{"compound": "Mg3La", "system": "slab cut parallel to the (0001) plane, about 8 Å thick, with scandium in place of the outermost lanthanum", "method": "vdW-DF-cx", "remark": "doubtful", "electronic density of states near the Fermi level (within about 0.2 eV) [states/eV per atom]": 1.063}
{"compound": "SrCu2AsSb", "space_group": "P4/nmm", "system": "(100) surface, 6.6 Å film", "method": "r2SCAN+SOC", "electronic density of states near the Fermi level (within about 0.2 eV) [states/eV per atom]": 0.441}
{"compound": "VNiGe", "space_group": "P21/m, no. 11", "system": "(001) face, 20.1 Å thick film", "method": "LDA", "electronic density of states near the Fermi level (within about 0.2 eV) [states/eV per atom]": 0.714}
{"compound": "LaAu3Al3", "system": "slab cut parallel to the (100) plane, ca. 9 Å thick, in the ordered crystal's own setting", "method": "HSE06", "electronic density of states near the Fermi level (within about 0.2 eV) [states/eV per atom]": 0.355}
{"compound": "Co5Ni", "space_group": "P-62m, no. 189", "system": "(10-10) face, 11.1 Å thick film", "method": "r2SCAN", "electronic density of states near the Fermi level (within about 0.2 eV) [states/eV per atom]": 0.789, "spin polarisation near the Fermi level [%]": -62.92, "largest single-site spin moment (m_max) [μ_B]": 2.120}
{"compound": "Y2Sb", "space_group": "I4/mmm, no. 139", "system": "(100) face, 4.4 Å thick film", "method": "r2SCAN+D3(BJ)-ATM+SOC", "electronic density of states near the Fermi level (within about 0.2 eV) [states/eV per atom]": 1.512}
{"compound": "Mg4Rh3Cu", "space_group": "I4/mmm, no. 139", "system": "(100) face, 6.6 Å thick film", "method": "HSE06", "electronic density of states near the Fermi level (within about 0.2 eV) [states/eV per atom]": 0.337}
{"compound": "Ta6W5Mo", "space_group": "Immm, no. 71", "system": "(010) face, 6.8 Å thick film", "method": "r2SCAN", "electronic density of states near the Fermi level (within about 0.2 eV) [states/eV per atom]": 0.882}
{"compound": "V4GeSiN2", "space_group": "P-6m2", "system": "(11-20) surface, 4.4 Å film", "method": "HSE12s", "electronic density of states near the Fermi level (within about 0.2 eV) [states/eV per atom]": 0.340}
{"compound": "HfNbIn", "space_group": "I4mm", "method": "r2SCAN+D3(BJ)", "electronic density of states near the Fermi level (within about 0.2 eV) [states/eV per atom]": 0.992, "Fermi velocity averaged over the Fermi surface [10⁵ m/s]": 2.453}
{"compound": "Ir4Rh", "space_group": "I4/m, no. 87", "system": "(110) face, 4.3 Å thick film", "method": "v2-sregTM", "electronic density of states near the Fermi level (within about 0.2 eV) [states/eV per atom]": 1.834}
{"compound": "La2PdGa10", "system": "slab cut parallel to the (101) plane, ca. 13 Å thick, in the ordered crystal's own setting", "method": "HSE06", "electronic density of states near the Fermi level (within about 0.2 eV) [states/eV per atom]": 0.253}
{"compound": "ZnAl", "space_group": "P4/nmm", "system": "(100) surface, 4.2 Å film", "method": "r2SCAN", "electronic density of states near the Fermi level (within about 0.2 eV) [states/eV per atom]": 0.464}
{"compound": "TaPt4", "space_group": "I4/m, no. 87", "method": "r2SCAN", "electronic density of states near the Fermi level (within about 0.2 eV) [states/eV per atom]": 0.984}
{"compound": "Hf3MnIr2", "space_group": "P4/mmm, no. 123", "method": "PBEsol", "electronic density of states near the Fermi level (within about 0.2 eV) [states/eV per atom]": 0.429}
{"compound": "B20 nickel monosilicide", "space_group": "P213, no. 198", "method": "PBEsol", "electronic density of states near the Fermi level (within about 0.2 eV) [states/eV per atom]": 0.332}
{"compound": "NbPt6Ni2", "space_group": "C2/m, no. 12", "method": "WC", "electronic density of states near the Fermi level (within about 0.2 eV) [states/eV per atom]": 0.988}
{"compound": "U2Pt2In", "space_group": "P4/mbm, no. 127", "system": "(100) face, 7.7 Å thick film", "method": "PBEsol+SOC", "remark": "not the ground state", "electronic density of states near the Fermi level (within about 0.2 eV) [states/eV per atom]": 2.395, "largest single-site spin moment (m_max) [μ_B]": 2.101, "maximum absolute site-resolved orbital moment m_orb [μ_B]": 2.633}
{"compound": "ZrGe (zirconium monogermanide)", "space_group": "Pnma, no. 62", "system": "(001) face, 5.4 Å thick film", "method": "HSE06", "electronic density of states near the Fermi level (within about 0.2 eV) [states/eV per atom]": 0.435}
{"compound": "SrY4Se5", "space_group": "C2/m, no. 12", "system": "(110) face, 7.7 Å thick film", "method": "HSEsol", "electronic density of states near the Fermi level (within about 0.2 eV) [states/eV per atom]": 0.440}
{"compound": "CrCuAl", "space_group": "P4/nmm, no. 129", "system": "(101) face, 8.3 Å thick film", "method": "MS-PBEl", "electronic density of states near the Fermi level (within about 0.2 eV) [states/eV per atom]": 0.611}
{"compound": "ordered NbW0.5Mo0.5", "space_group": "P4/mmm, no. 123", "system": "(110) face, 6.8 Å thick film", "method": "HSE06", "electronic density of states near the Fermi level (within about 0.2 eV) [states/eV per atom]": 0.818}
{"compound": "Y5Cu4Ga", "space_group": "P4/mmm, no. 123", "system": "(110) face, 4.9 Å thick film", "method": "PBEsol", "remark": "doubtful", "electronic density of states near the Fermi level (within about 0.2 eV) [states/eV per atom]": 1.224}
{"compound": "ScHfIr2", "system": "(100) film, about 9 Å thick ({110} on the underlying cubic axes), with Rh for the outermost Ir", "method": "HSE06", "remark": "doubtful", "electronic density of states near the Fermi level (within about 0.2 eV) [states/eV per atom]": 0.496}
{"compound": "Sr4In2Ga", "space_group": "R-3m, no. 166", "system": "(10-11) face, 4.8 Å thick film", "method": "HSEsol", "electronic density of states near the Fermi level (within about 0.2 eV) [states/eV per atom]": 1.291}
{"compound": "AuAgCuIn3", "space_group": "C2/m, no. 12", "system": "(110) face, 14.1 Å thick film", "method": "HSE06", "electronic density of states near the Fermi level (within about 0.2 eV) [states/eV per atom]": 0.295}
{"compound": "TaSi2C3", "space_group": "Cmc21, no. 36", "system": "(110) face, 14.7 Å thick film", "method": "r2SCAN+SOC", "electronic density of states near the Fermi level (within about 0.2 eV) [states/eV per atom]": 0.299}
{"compound": "CaZnGe", "space_group": "P-6m2, no. 187", "system": "(11-20) face, 8.4 Å thick film", "method": "vdW-DF3-opt2", "electronic density of states near the Fermi level (within about 0.2 eV) [states/eV per atom]": 0.221}
{"compound": "FeRhS4", "space_group": "P21/c, no. 14", "system": "(010) face, 8.2 Å thick film", "method": "r2SCAN", "electronic density of states near the Fermi level (within about 0.2 eV) [states/eV per atom]": 0.479}
{"compound": "Mg3Ir2RhGa3", "space_group": "P-62m, no. 189", "system": "(10-10) face, 12.6 Å thick film", "method": "r2SCAN", "electronic density of states near the Fermi level (within about 0.2 eV) [states/eV per atom]": 0.359}
{"compound": "NbFeGe", "space_group": "Pnma, no. 62", "system": "(010) face, 7.6 Å thick film", "method": "HSE06", "electronic density of states near the Fermi level (within about 0.2 eV) [states/eV per atom]": 0.317, "spin polarisation near the Fermi level [%]": -18.42, "largest single-site spin moment (m_max) [μ_B]": 3.228}
{"compound": "beta-technetium trichloride", "system": "ultrathin sheet, thickness 1 layer", "method": "TASK", "electronic density of states near the Fermi level (within about 0.2 eV) [states/eV per atom]": 0.786}